First-principles data

revTPSS run on ZrGa3 (Pm-3m), interstitial H finished: M_tot(host cell + one H atom) − M_tot(host cell) = 0.00 Bohr magnetons
r2SCAN run on chalcopyrite MgSiN2, H_i defect finished: M_tot(host cell + one H atom) − M_tot(host cell) = 1 Bohr magnetons
r2SCAN run on Mg7In2 intermetallic (P-31m), H_i defect finished: M_tot(host cell + one H atom) − M_tot(host cell) = 0.00 Bohr magnetons
r2SCAN run on Al2MgSiN4 (Pmn21), H_i defect finished: M_tot(host cell + one H atom) − M_tot(host cell) = 1 Bohr magnetons